Calculated properties

orthorhombic Ti2NbMo in Cmcm / r²SCAN / single-crystal elastic constant C44: 53.1 GPa / single-crystal elastic constant C55: 6.7 GPa / single-crystal elastic constant C66: 57.4 GPa
monoclinic TaNbO5 in Cc / r²SCAN / single-crystal elastic constant C46: 11.9 GPa